DFT results

r2SCAN predicts that the (110) surface of HfTiMnRh [P4mm] (4.4 Å film) (remark: doubtful) has a mean NN distance of 2.570 Å, a slab thickness d between the centres of the outermost atoms of 2.462 Å and a smallest interatomic separation of 2.508 Å.
PET-OMat-S (machine-learned potential) gives trigonal Ni<sub>9</sub>PbGe<sub>2</sub> [P-3m1] a bulk elastic modulus of 171 GPa.
HSE06 gives a substitutional iodine impurity at the selenium site (site 2 of 3) in monoclinic Mg<sub>2</sub>CdSe<sub>3</sub> [Cc] (1 in 18) (remark: doubtful: it includes the strain energy of another functional's geometry) a substitution energy E<sub>sub</sub> of 2.13 eV.
LDA predicts that a substitutional chlorine impurity at the oxygen site in tetragonal ScOF [P4<sub>1</sub>2<sub>1</sub>2] (25% Cl) (remark: doubtful: the moment doesn't fit the electron count, so bands are partly filled on this k-mesh) has a net magnetic moment of the simulation cell (spin only) of 0.811 Bohr magnetons and a highest spin moment of any atom of 0.215 Bohr magnetons.
HSE06+D3 predicts that a nanosheet of monoclinic ordered Hf<sub>0.5</sub>Zr<sub>0.5</sub>S<sub>0.5</sub>Se<sub>1.5</sub> [Cm] (3 layers) (remark: doubtful) has an EA of 5.06 eV.
r2SCAN gives Mo substituting for Zr (14-fold site) in Zr4In2N [I41/amd] (1 in 16) a density of states within about 0.4 eV of the Fermi energy of 0.577 states/eV per atom.
r2SCAN predicts that a substitutional indium impurity at the germanium site (next to 1 Ge and 3 Sn) in monoclinic Sn<sub>5</sub>Ge<sub>5</sub>Si<sub>2</sub> [Pm] (1 in 10) has a density of states within about 0.4 eV of the Fermi energy of 0.150 states/eV per atom.
r²SCAN+rVV10 predicts that orthorhombic BaY<sub>2</sub>NiO<sub>5</sub> [Immm] (remark: not the ground state) has a magnetization M of 0.22 Bohr magnetons per atom.